First-principles data

Crystal	Case	Functional	Remark	Initial-state P 2p core-level binding energy shift relative to the pristine crystal for an atom 1.5 Å from the defect center [eV]	Initial-state P 2p core-level binding energy shift relative to the pristine crystal for an atom 1.7 Å from the defect center [eV]	Initial-state P 2p core-level binding energy shift relative to the pristine crystal for an atom 1.8 Å from the defect center [eV]	Initial-state P 2p BE shift vs. pristine bulk (one atom at 2.7 Å from the defect center, lower-valued of 2 distinct environments there) [eV]	P 2p BE(defective) − BE(pristine), initial state only, single atom, higher-valued of 2 kinds of site at 2.7 Å from the defect centre [eV]	Initial-state P 2p core-level binding energy shift relative to the pristine crystal for an atom 3.5 Å from the defect center [eV]
indium phosphide (InP)	antisite phosphorus on the indium sublattice adjacent to antisite phosphorus on the indium sublattice, charge -2	r2SCAN	such values missed their lab check, which had only other elements; one k-point can split like atoms by about 0.3 eV	0.43	-0.43	0.67	0.01	0.16	0.00